Computed values

When the reaction CuCl* + Si* → Cu* + SiCl* on Cu(111) is calculated with r2SCAN+rVV10//rev-vdW-DF2 (remark: this method puts whole depositions too far uphill), the reaction energy with each species adsorbed separately is -0.09 eV.
We ran optB88-vdW//r2SCAN+rVV10 on the reaction O-[C3H9Si]* + Hf(NMe2)4 → O-Hf(NMe2)3* + [C3H9Si]NMe2 (Hf(NMe2)4 = tetrakis(dimethylamido)hafnium) at a full inhibitor layer of (dimethylamino)trimethylsilane (bound by SiMe3(NMe2) + H* → SiC3H9* + C2H7N; 2.7 per nm²) on amorphous Al2O3 with 7.2 OH per 100 Å² of surface (1.11 nm² of surface per supercell) (remark: not checked against measurements; one patch of a glass that a learned potential made; the slab has a lower form) and found that its E(adsorbed products) − E(separated reactants) is -0.10 eV and its reaction energy from the separated reactants to the separated products is -0.28 eV.
We ran RPBE//rev-vdW-DF2 on the surface reaction CH3C(CH3)N(ads) + O(ads) → CH3C(CH2)N(ads) + OH(ads) on Mo(111) (remark: not checked against measurements) and found that its reaction energy with each species adsorbed separately is 0.01 eV.
When the reaction C6H11* + H2O → C6H12O + H* at a full inhibitor layer of 3-hexyne (bound by hexyne + H* → C6H11*; 2.8 per nm²) on native copper oxide modeled as Cu2O(100) with 5.6 bridging OH nm⁻² (1.43 nm² of surface per supercell) is calculated with optB88-vdW//r2SCAN+rVV10 (remark: r2SCAN+rVV10 missed its lab check on layers' densities and losses), the E(adsorbed products) − E(separated reactants) is -0.62 eV, the reaction energy from the separated reactants to the separated products is 1.58 eV, the annealed-surface reaction energy, separated reactants to separated products is 0.59 eV and the energy required to desorb the gaseous product is 2.20 eV.
When the surface reaction NH3(ads) + O(ads) → NH2(ads) + OH(ads) on Ru(0001) is calculated with optB88-vdW//rev-vdW-DF2 (remark: not checked against measurements), the reaction energy with each species adsorbed separately is 0.58 eV.
When Si3H8* dissociation to SiH3SiH2SiH2* and H* on Mo/Si-terminated t-MoSi2(110) is calculated with r2SCAN+rVV10//rev-vdW-DF2 (remark: not checked against measurements; an adsorbate has partly split; a bond is so stretched that an adsorbate may be little more than its pieces), the reaction energy with each species adsorbed separately is -0.17 eV.
When the reaction Ru(tmm)(CO)3 → Ru(tmm)(CO)2* + CO (Ru(tmm)(CO)3 = tricarbonyl(trimethylenemethane)ruthenium) at a full inhibitor layer of trichloro(propyl)silane (bound by Si(nPr)Cl3 + H* → SiC3H7Cl2* + HCl; 2.6 per nm²) on amorphous Si3N4 surface with 4.3 NH2 nm⁻² and 4.3 NH nm⁻² (1.16 nm² of surface per supercell) is calculated with r2SCAN+rVV10 (remark: not checked against measurements; its edge-sharing tetrahedra may be unusually reactive; one patch of a glass that a learned potential made; the slab has a lower form), the E(adsorbed products) − E(separated reactants) is 1.23 eV and the reaction energy from the separated reactants to the separated products is 1.40 eV.
We ran rev-vdW-DF2 on the dissociation of adsorbed CoF2 into adsorbed CoF and F on the Co/Si-terminated CoSi(100) surface (remark: this method puts whole depositions too far uphill) and found that its reaction energy with each species adsorbed separately is -0.51 eV.
When the etch step HF(g) → F (on 1 Ti) + H (on 1 O) (HF splitting its H-F bond, starting over Ti and O) on clean anatase TiO2 (001) slab (periodic surface cell, 1.28 nm² in area) is calculated with RPBE//r2SCAN+rVV10 (remark: not checked against measurements), the reaction energy relative to the separated reactants is -2.16 eV.
We ran rev-vdW-DF2 on SiCl2* -> SiCl* + Cl* on PtSi(011) with Si termination, in the b < a < c setting (remark: not checked against measurements) and found that its reaction energy with each species adsorbed separately is -0.47 eV.
When the reaction cyclo[C(CHC)CCHCHCH]* → cyclo[CCCHCHCH]* + CHC* on Al-terminated RuAl(100) is calculated with optB88-vdW//rev-vdW-DF2 (remark: not checked against measurements), the reaction energy with each species adsorbed separately is 0.12 eV.
When the reaction AlH2(dmap)* → AlH2* + dmap* on Al/Ni-terminated NiAl(110) (dmap: 1-dimethylamino-2-propoxide) is calculated with rev-vdW-DF2 (remark: this method puts whole depositions too far uphill), the reaction energy with each species adsorbed separately is 0.77 eV.
We ran rev-vdW-DF2 on the formation of Ti(N(CH3)2)2Cl* and AlH2Cl* from Ti(N(CH3)2)2Cl2* and AlH2* on the Al termination of Al3Ti(110) (remark: this method puts whole depositions too far uphill) and found that its reaction energy with each species adsorbed separately is -0.14 eV.
When the reaction Ti(CH3CH(CH3)O)3(NH2)* → Ti(CH3CH(CH3)OH)(CH3CH(CH3)O)2(NH)* on N/Ti-terminated TiN(100) is calculated with optB88-vdW//rev-vdW-DF2 (remark: this method puts whole depositions too far uphill), the reaction energy with each species adsorbed separately is 1.69 eV.
We ran rev-vdW-DF2 on the reaction vtms* → Si(CH3)3* + CH2CH* on Al-terminated θ-CuAl2(001) (vtms: vinyltrimethylsilane, SiC5H12) (remark: not checked against measurements) and found that its reaction energy with each species adsorbed separately is -0.05 eV.
When the etch step (*Si)3SiF + CF3(g) → (*Si)2SiF(CF3) + *Si• (CF3• breaking the Si-Si back bond) on (111) surface of silicon with one F atop every top-layer Si atom (periodic surface cell, 1.15 nm² in area) is calculated with rev-vdW-DF2//r2SCAN+rVV10 (remark: not checked against measurements; its electronic state is in doubt), the reaction energy relative to the separated reactants is -0.14 eV.